## MgLaY intermetallic, slab model of the (100) surface, about 8 Å thick, with Zn for the outermost Mg
MS1 results
density of states within about 0.2 eV of the Fermi level: 1.443 states/eV per atom

## Ga8Sn (I4/mmm), (101) surface, 8.0 Å film
rVV10 results
remark: doubtful
density of states within about 0.2 eV of the Fermi level: 0.447 states/eV per atom

## BaPt2Zn4 intermetallic, slab model of the (100) surface, about 8 Å thick (on the ordered crystal's own axes)
HSEsol results
density of states within about 0.2 eV of the Fermi level: 0.318 states/eV per atom

## Ti2NbMo3 (Amm2)
r2SCAN+SOC results
density of states within about 0.2 eV of the Fermi level: 0.836 states/eV per atom

## Fe2Al intermetallic (I4/mmm), (100) surface plane, 4.3 Å film
r2SCAN+rVV10 results
density of states within about 0.2 eV of the Fermi level: 0.439 states/eV per atom
spin polarisation near the Fermi level: -4.03 %
largest spin moment on one atom: 3.020 μB

## PdZrSb2 (palladium zirconium antimonide), slab model of the (100) surface, about 8 Å thick (on the ordered crystal's own axes), with As for the outermost Sb
mBEEF results
remark: doubtful
density of states within about 0.2 eV of the Fermi level: 0.655 states/eV per atom

## Ba2PdAu6Si (barium palladium gold silicide) (R-3m), (11-20) surface plane, 9.9 Å film
r2SCAN+SOC results
density of states within about 0.2 eV of the Fermi level: 0.259 states/eV per atom

## VHf2S3Se3 (Cm), ultrathin sheet, 1 layer
DFT (LDA) results
density of states within about 0.2 eV of the Fermi level: 0.559 states/eV per atom
spin polarisation near the Fermi level: 90.70 %
largest spin moment on one atom: 1.151 μB

## NiCuTe (nickel copper telluride) (F-43m)
DFT-r2SCAN results
density of states within about 0.2 eV of the Fermi level: 0.492 states/eV per atom
mean Fermi velocity: 6.302 10⁵ m/s

## LaPd2Au (Pmma), (001) surface, 20.5 Å film
DFT-r2SCAN results
density of states within about 0.2 eV of the Fermi level: 0.348 states/eV per atom

## Mg3NiIn3Ge2 (magnesium nickel indium germanide) (P-62m)
OFR2 results
density of states within about 0.2 eV of the Fermi level: 0.249 states/eV per atom

## La4RhIn intermetallic (C2/c), (001) surface plane, 11.2 Å film
DFT-r2SCAN results
density of states within about 0.2 eV of the Fermi level: 1.058 states/eV per atom

## Co2C (Pnnm), (001) surface, 7.1 Å film
DFT-PBEsol results
density of states within about 0.2 eV of the Fermi level: 1.096 states/eV per atom
spin polarisation near the Fermi level: -52.44 %
largest spin moment on one atom: 1.057 μB

## orthorhombic VBaS3(110), 11.5 Å film
DFT-PBEsol results
density of states within about 0.2 eV of the Fermi level: 0.632 states/eV per atom
spin polarisation near the Fermi level: 73.85 %
largest spin moment on one atom: 0.656 μB

## Ti4InSnC2 (titanium indium tin carbide) (P-6m2), (11-20) surface plane, 7.8 Å film
SG4 results
density of states within about 0.2 eV of the Fermi level: 0.669 states/eV per atom

## Ta5Mo4Pt (P4/mmm), (101) surface, 6.3 Å film
HISS results
remark: doubtful
density of states within about 0.2 eV of the Fermi level: 0.563 states/eV per atom

## MgZrRh intermetallic (P4/nmm), (100) surface plane, 9.7 Å film
r2SCAN+D3(BJ)-ATM results
density of states within about 0.2 eV of the Fermi level: 0.562 states/eV per atom

## YPd3Au4 intermetallic (Immm)
DFT-PBEsol results
density of states within about 0.2 eV of the Fermi level: 0.411 states/eV per atom

## Sc2HfGa intermetallic (P4/mmm), (110) surface plane, 9.0 Å film
MS-PBEl results
density of states within about 0.2 eV of the Fermi level: 1.127 states/eV per atom

## Y5P4S, slab model of the (100) surface, about 9 Å thick ({310} on the underlying cubic axes), with La for the outermost Y
DFT-HSE06 results
density of states within about 0.2 eV of the Fermi level: 0.188 states/eV per atom

## Zr (Fm-3m)
PBEsol+SOC results
density of states within about 0.2 eV of the Fermi level: 1.429 states/eV per atom
mean Fermi velocity: 5.059 10⁵ m/s

## ScHfCu, (100) film, about 8 Å thick
DFT-r2SCAN results
density of states within about 0.2 eV of the Fermi level: 1.207 states/eV per atom

## TiSi2-type TiGe2(110), 6.5 Å film
DFT-HSE06 results
density of states within about 0.2 eV of the Fermi level: 0.384 states/eV per atom

## Co3Ni2 intermetallic (R-3m), (10-11) surface plane, 4.2 Å film
DFT (LDA) results
density of states within about 0.2 eV of the Fermi level: 1.327 states/eV per atom
spin polarisation near the Fermi level: -74.99 %
largest spin moment on one atom: 1.818 μB

## Hf3Mo2Pd intermetallic (Cmmm), (010) surface plane, 20.6 Å film
DFT-r2SCAN results
density of states within about 0.2 eV of the Fermi level: 0.963 states/eV per atom

## USb (Fm-3m), (001) surface, 9.1 Å film
DFT-PBEsol results
density of states within about 0.2 eV of the Fermi level: 3.561 states/eV per atom
spin polarisation near the Fermi level: 88.46 %
largest spin moment on one atom: 2.341 μB

## Nb2Al3 intermetallic (C2/m), (100) surface plane, 3.5 Å film
DFT (LDA) results
density of states within about 0.2 eV of the Fermi level: 0.746 states/eV per atom

## Al5Si (aluminum silicide) (P-62m), (10-10) surface plane, 12.7 Å film
DFT-PBEsol results
remark: doubtful
density of states within about 0.2 eV of the Fermi level: 0.425 states/eV per atom

## RuTlOCl4 (C2/m), sheet, 1 layer
DFT (LDA) results
remark: doubtful
density of states within about 0.2 eV of the Fermi level: 0.408 states/eV per atom

## RhNiCu4 (P4/mmm)
DFT-PBEsol results
density of states within about 0.2 eV of the Fermi level: 0.843 states/eV per atom
shear modulus (Hill average): 66.07 GPa
Young's modulus (Hill average): 177.9 GPa
elastic constant C11: 277.9 GPa
elastic constant C12: 137.4 GPa
elastic constant C13: 173.8 GPa

## Pd3Sb2 (Ibam), (010) surface, 5.4 Å film
DFT-HSE06 results
remark: doubtful
density of states within about 0.2 eV of the Fermi level: 0.553 states/eV per atom

## Au8Sn (I4/mmm), (001) surface, 4.1 Å film
DFT-r2SCAN results
density of states within about 0.2 eV of the Fermi level: 0.337 states/eV per atom